Calculated properties

compound; space group; system; functional; remark; result; observed
brookite (titanium dioxide); -; (010) surface plane, 9.3 Å film; DFT (PBE); -; surface formation energy 0.80 J/m^2; TiO2 (brookite, Pbca): mean surface energy = 1 J/m² (calorimetry)
ordered Sn₀.₁Ge₀.₆Si₀.₃; R3m; Ga(Ge) defect (site 3 of 6), 1 in 18; DFT (PBE); doubtful: it relaxed to a cell whose proportions differ from the given one's by over 8%; density of states within about 0.4 eV of the Fermi energy 0.108 states/eV per atom; -
C; Fd-3m; (111) surface, 16.4 Å film, hydrogen-capped; r2SCAN meta-GGA; -; computed electronic band gap 3.04 eV; bulk C (diamond, Fd-3m): band gap = 5.45 eV (298 K)
zinc aluminate; I4₁/amd; Pb(Al) defect, 1 in 8; DFT (PBEsol); doubtful: it includes the strain energy of another functional's geometry; energy of substitution 7.78 eV; -